Calculated properties

crystal  symmetry  method  Re(ε) at 633 nm  Im(ε) at 633 nm
ThV2Al20  Fd-3m, no. 227  DFT-r2SCAN  -15  25
BaAg5In7  Imm2, no. 44  DFT-r2SCAN  -20  24